Crystal; Symmetry; Functional; Remark; Largest atomic magnetic moment [μ_B]; Spontaneous magnetization [T]; Magnitude of the spin polarisation P at the Fermi energy [%]; Energy gain of the FM state over the most stable alternative spin configuration [meV per magnetic atom]
Zr3B4 (zirconium boride); Immm, orthorhombic; r²SCAN; the magnetic order is undecided; 0.04; 0.03; 29; 0.5